Simulation summary

Formula; Space group; System; Functional; Result
Ga₇As₄Sb₃; R3; -; r2SCAN meta-GGA; electron band mass 0.03 m_e
V₉MoW; Cm; at 1.5 GPa; DFT (PBEsol); D(E) averaged from about 0.4 eV below to about 0.4 eV above EF 1.339 states/eV per atom
UCuGa; P6₃/mmc; -; SevenNet-0 (machine-learned potential); volume 17.6 Å³/atom
CaCuO₂; P2₁/m; at 6 GPa; DFT (PBEsol); D(E) averaged from about 0.2 eV below to about 0.2 eV above EF 0.250 states/eV per atom